First-principles data

LaScCu3 (Cmcm) by DFT (r2SCAN) => compression modulus 76 GPa
Ca2Pt3CuAl4 (P-4m2) by DFT (r2SCAN) => compression modulus 105 GPa
TiNb$_{5}$Ru$_{10}$B$_{4}$ (No. 83) by DFT (r2SCAN) => compression modulus 284 GPa
V4Ga3 (I4/mmm) by DFT (r2SCAN) => compression modulus 113 GPa
Nb$_{2}$Fe$_{3}$Co (No. 166) by DFT (r2SCAN) => compression modulus 177 GPa
Zr$_{2}$NiP$_{2}$ (No. 194) by DFT (r2SCAN) => compression modulus 168 GPa
NaBaB$_{5}$O$_{9}$ (No. 14) by DFT (r2SCAN) => compression modulus 36 GPa
YScPdZn (P4mm) by DFT (r2SCAN) => compression modulus 87 GPa